First-principles data

Within rSCAN, ZnSe (Fm-3m) (at 4 GPa) is found to have an average DOS within approximately ±0.2 eV of the Fermi level of 0.262 states/eV per atom and an average Fermi velocity of 4.369 10⁵ m/s. rhombohedral MgMoN2 (R-3m, rhombohedral) (in the unit cell of MgTiN2) was studied in r²SCAN, where its average DOS within approximately ±0.2 eV of the Fermi level equals 0.317 states/eV per atom, its average Fermi velocity equals 4.024 10⁵ m/s, its shear modulus (VRH average) equals 159.3 GPa, its Young's modulus E in the Hill approximation equals 395.2 GPa, its elastic constant C11 equals 471.0 GPa and its elastic constant C12 equals 112.6 GPa.